First-principles data

* 6H-Ba₄O₉Ta₂ [P6₃/m]: HSE06 calculated band gap 5.60 eV
* ZrSbH [P4/nmm]: HSE06 with spin-orbit coupling calculated band gap 0.00 eV